Calculated properties

| Formula | Symmetry | System | Functional | Remark | Substitutional energy [eV] |
|---|---|---|---|---|---|
| stannite-type Cu₂S₄SiZn | - | substitutional Cl impurity at the S site (Cl_S), 1 in 16 | DFT-r2SCAN | doubtful | 2.03 |
| yttrium silver tin selenide Y₃Ag₃SnSe₈ | R3̄m | substitutional Pt impurity at the Ag site (Pt_Ag), 1 in 6 | PET-OMAD-S+D3(BJ) (machine-learned potential) | - | 0.93 |
| S₄Se₄SnW₃ | Pm | substitutional P impurity at the S site (P_S) (site 1 of 4), 1 in 8 | DFT-r2SCAN | doubtful: it includes the strain energy of another functional's geometry | 1.60 |
| A15 GeMo₃ | Pm3̄n | substitutional Zn impurity at the Mo site (Zn_Mo), 1 in 24 | WC | doubtful: it includes the strain energy of another functional's geometry | 1.27 |